Formula & Space group & Case & Theory & Result \\
\hline
Ca2MgZn4Ge3 & P-4m2 & Ag substituting for Mg, 1 in 4 & HSE06 & substitutional energy 0.17 eV \\
tau-MnAl & - & Ir-on-Mn substitution, 1/16 substitution & r²SCAN+rVV10 & substitutional energy -1.05 eV \\
In2B2As3Sb & No. 1 & - & GGA-PBEsol & calculated bandgap 0.00 eV \\
MgZr2Al & No. 139 & neutral H interstitial, 32-site supercell & GGA-PBEsol & density of states within about 0.4 eV of the Fermi energy 0.815 states/eV per atom \\